As1 Mg6 (P-3) was studied in r²SCAN, where its mean atomic volume equals 23.2 Å³/atom.
Au2 Sb1 V1 (C2/m) was studied in r2SCAN+rVV10, where its formation energy equals -0.06 eV per atom.
Within r2SCAN+rVV10, Ti2S3 (P21/m) is found to have a magnetization M of 0.00 μB per atom.
Within r²SCAN, Al1 Fe1 Sc1 (Imma) is found to have a shear elastic modulus of 66 GPa and a modulus of elasticity of 161 GPa.
Within r2SCAN+rVV10, ZrSbAs (Pnnm) is found to have a density ρ of 7.34 g cm⁻³, a decomposition energy ΔEd (compound minus competing phases) of 51 meV per atom, a cohesive energy of the solid of 4.80 eV per atom and an electronic density of states at the Fermi level N(EF) of 0.20 per eV per atom.
Co1 Cu1 F7 Sr1 (C2/c) (element: Cu) was studied in r2SCAN+U+V, where its mean U_LR (r2SCAN) equals 7.63 eV and its average metal–ligand intersite Hubbard V from linear response (r2SCAN) equals 1.29 eV.
Hf1 Mn1 Mo2 (P3m1) was studied in r²SCAN, where its density ρ equals 10.42 g cm⁻³, its decomposition energy ΔEd (compound minus competing phases) equals 102 meV per atom, its cohesive energy of the solid equals 5.25 eV per atom and its electronic density of states at the Fermi level N(EF) equals 0.68 per eV per atom.
Within r2SCAN+rVV10, ZnSnSbAs (R3m) is found to have a shear elastic modulus of 21 GPa and a modulus of elasticity of 56 GPa.